Calculated properties

## interstitial oxygen in the asymmetric (2 -3 5)/(-1 0 -1) boundary with 104° misorientation in MnP-structured NiSi, number 19 of 156 candidate sites, most stable first, ranked by a machine-learned force field, solute areal density 0.79 nm⁻²
GGA-PBEsol results
remark: not checked against measurements; may depend on the cell's size
E<sub>seg</sub> (vs. most stable site in bulk NiSi, negative = bound): -1.10 eV